MgPdPtSn (space group F$\bar{4}$3m, #216)
functional: HSE06 hybrid DFT
volume: 16.7 Å^3/atom

Ag$_3$Pt (space group Pm$\bar{3}$m, #221)
functional: SevenNet-l3i5 (machine-learned potential)
volume: 17.3 Å^3/atom

CuIn$_3$La (space group I4mm, #107)
functional: DFT (PBEsol)
volume: 23.2 Å^3/atom

Si$_3$Ti$_2$V (space group Amm2, #38), biaxial ε$_∥$ = +0.8%, (100) plane
functional: PET-OMat-S (machine-learned potential)
volume: 14.2 Å^3/atom

AlN$_2$Sc (space group P3m1, #156), under 5 GPa pressure
functional: PET-OMat-S (machine-learned potential)
volume: 12.2 Å^3/atom

AgCuAl2 (space group I-4m2)
functional: DFT (PBEsol)
volume: 14.7 Å^3/atom

AsAuSr$_2$ (space group Fm$\bar{3}$m, #225)
functional: HSE06 hybrid DFT
volume: 27.8 Å^3/atom

Cu6Al2B (space group Fm-3m)
functional: PET-MAD-S 1.6 (machine-learned potential)
volume: 11.9 Å^3/atom

AlInSi2S6 (space group Cm)
functional: r2SCAN+D3(BJ)
volume: 20.8 Å^3/atom

Mn$_3$Ni (space group Pm$\bar{3}$m, #221)
functional: r2SCAN meta-GGA
remark: doubtful: a missing or small moment may come from starting with too little spin, or none
volume: 10.4 Å^3/atom

In2AlGaS4 (space group C2)
functional: DFT (PBEsol)
volume: 23.3 Å^3/atom

LaNaSe$_2$ (space group R$\bar{3}$m, #166)
functional: mBEEF
volume: 28.4 Å^3/atom